{"formula": "Mg2Al3B10", "sg": "P6/mmm", "xc": "DFT (r2SCAN)", "density of states N(E) averaged over approximately EF ± 0.4 eV [states/eV per atom]": 0.087}
{"formula": "Hf3Ni4Ge2Si2", "sg": "Immm", "xc": "hybrid DFT (HSE06)", "density of states N(E) averaged over approximately EF ± 0.4 eV [states/eV per atom]": 0.257}
{"formula": "AgAl", "sg": "Pmmn", "xc": "DFT (r2SCAN)", "density of states N(E) averaged over approximately EF ± 0.4 eV [states/eV per atom]": 0.231}
{"formula": "UOs2Si2", "sg": "Fmmm", "case": "Si-site Sb, 1 out of 16", "xc": "rVV10", "density of states N(E) averaged over approximately EF ± 0.4 eV [states/eV per atom]": 0.897, "net spin magnetic moment per cell [μ_B]": 0.025, "highest spin magnetic moment among all atomic sites [μ_B]": 1.726}
{"formula": "LaPtBi", "sg": "P63mc", "xc": "DFT-PBEsol", "density of states N(E) averaged over approximately EF ± 0.4 eV [states/eV per atom]": 0.230}
{"formula": "TiWMo2Co12", "sg": "P-6m2", "xc": "r2SCAN+SOC", "density of states N(E) averaged over approximately EF ± 0.4 eV [states/eV per atom]": 0.854}
{"formula": "Ta3WSe8", "case": "sheet", "xc": "DFT-PBEsol", "density of states N(E) averaged over approximately EF ± 0.4 eV [states/eV per atom]": 0.479}
{"formula": "YSc2AlC", "sg": "P4/mmm", "case": "Zr substituting for Y, 1 in 8", "xc": "r2SCAN+SOC", "remark": "doubtful: the average over energy may be far from the value at the Fermi level itself, and can even change the other way", "density of states N(E) averaged over approximately EF ± 0.4 eV [states/eV per atom]": 0.265}
{"formula": "Hf2InN", "sg": "R-3m", "case": "N-site O, 1 out of 7", "xc": "DFT (r2SCAN)", "density of states N(E) averaged over approximately EF ± 0.4 eV [states/eV per atom]": 0.376}
{"formula": "CuAl2O4", "sg": "Fd-3m", "case": "neutral Cu antisite on the Al site, 28-atom simulation cell", "xc": "DFT-PBEsol", "remark": "doubtful: the average over energy may be far from the value at the Fermi level itself, and can even change the other way", "density of states N(E) averaged over approximately EF ± 0.4 eV [states/eV per atom]": 0.562}
{"formula": "Sc6N5", "sg": "C2/m", "case": "neutral N vacancy (site 1 of 3), 33-atom simulation cell", "xc": "DFT-PBEsol", "density of states N(E) averaged over approximately EF ± 0.4 eV [states/eV per atom]": 0.293}
{"formula": "Ba3Zn4Ge2", "sg": "C2/m", "xc": "hybrid DFT (HSE06)", "density of states N(E) averaged over approximately EF ± 0.4 eV [states/eV per atom]": 0.460}
{"formula": "Ta2W2Se7Te", "sg": "Pm", "xc": "rVV10", "density of states N(E) averaged over approximately EF ± 0.4 eV [states/eV per atom]": 0.512}
{"formula": "Sn6Ge3Si", "sg": "Cm", "xc": "BLYP", "density of states N(E) averaged over approximately EF ± 0.4 eV [states/eV per atom]": 0.120}
{"formula": "Hf3ZrCN3", "sg": "Pm-3m", "case": "neutral O in an interstitial position, 32-atom simulation cell", "xc": "DFT-PBEsol", "density of states N(E) averaged over approximately EF ± 0.4 eV [states/eV per atom]": 0.236}
{"formula": "Mo2Rh5Co", "sg": "Amm2", "case": "neutral N in an interstitial position, 32-atom simulation cell", "xc": "DFT (LDA)", "density of states N(E) averaged over approximately EF ± 0.4 eV [states/eV per atom]": 0.872, "highest spin magnetic moment among all atomic sites [μ_B]": 0.019}